Computed values

| formula | theory | result |
|---|---|---|
| F-43m BeTe(110) on Pnnm OsSb2(110) | r2SCAN+rVV10 with HSE06 band edges | valence band step from OsSb2 to BeTe 0.277 eV; conduction band step from OsSb2 to BeTe 1.78 eV |
| BaHI(001) [P4/nmm] grown on BaSnO3(100) [Pm-3m] | r2SCAN+rVV10 with HSE06 band edges | valence band step from BaSnO3 to BaHI 0.582 eV; conduction band step from BaSnO3 to BaHI 1.49 eV |
| AlN(11-20) [P6_3mc] grown on CsAuCl3(001) [I4/mmm] | r2SCAN+rVV10 with HSE06 band edges | valence band step from CsAuCl3 to AlN -0.354 eV; conduction band step from CsAuCl3 to AlN 4.45 eV |
| AlInN2(110) [Pmc2_1] [wurtzite (10-10)] grown on RbLuS2(0001) [R-3m] | r2SCAN+rVV10 with HSE06 band edges | valence band step from RbLuS2 to AlInN2 -2.04 eV; conduction band step from RbLuS2 to AlInN2 -2.76 eV |
| As2Te3(100) [C2/m] grown on NaYS2(0001) [R-3m] | r2SCAN+rVV10 with HSE06 band edges | valence band step from NaYS2 to As2Te3 0.141 eV; conduction band step from NaYS2 to As2Te3 -2.37 eV |
| LaAlO3(100) [Pm-3m] grown on SnO(001) [P4/nmm] | r2SCAN+rVV10 with HSE06 band edges | valence band step from SnO to LaAlO3 -3.23 eV; conduction band step from SnO to LaAlO3 1.40 eV |
| Rb2PtC2(11-20) [P-3m1] grown on Ge(111) [Fd-3m] | r2SCAN+rVV10 with HSE06 band edges | valence band step from Ge to Rb2PtC2 -0.527 eV; conduction band step from Ge to Rb2PtC2 0.289 eV |
| NiTiO3(0001) [R-3] grown on GaSb(111)A [F-43m] | r2SCAN+rVV10 with HSE06 band edges | valence band step from GaSb to NiTiO3 -3.09 eV; conduction band step from GaSb to NiTiO3 0.459 eV |
| CuAlTe2(110) [I-42d] grown on As2Te3(201) [C2/m] | r2SCAN+rVV10 with HSE06 band edges | valence band step from As2Te3 to CuAlTe2 0.231 eV; conduction band step from As2Te3 to CuAlTe2 1.68 eV |
| Pa-3 RuS2(100) on C2/c Ba2ZnO3(001) | r2SCAN+rVV10 with HSE06 band edges | valence band step from Ba2ZnO3 to RuS2 0.562 eV; conduction band step from Ba2ZnO3 to RuS2 -2.16 eV |
| Ca3SnO(110) [Pm-3m] grown on BeTe(110) [F-43m] | r2SCAN+rVV10 with HSE06 band edges | valence band step from BeTe to Ca3SnO 1.47 eV; conduction band step from BeTe to Ca3SnO -0.676 eV |
| Cu3NbS4(100) [P-43m] grown on BiOBr(001) [P4/nmm] | r2SCAN+rVV10 with HSE06 band edges | valence band step from BiOBr to Cu3NbS4 2.42 eV; conduction band step from BiOBr to Cu3NbS4 2.20 eV |